When (Sr, Sn) co-doped layered hexagonal GaN with 16.7% Sr and 16.7% Sn on the cation sites, layers held flat (fully relaxed, single Ga<sub>32</sub>Sr<sub>8</sub>Sn<sub>8</sub>N<sub>48</sub> SQS) is calculated with DFT-LDA (remark: not checked against measurements), the E − E<sub>wz</sub> is 348.0 meV per formula unit.